## A15 Ti3Pd
GGA-PBEsol results
ΔEf: -0.4 eV per atom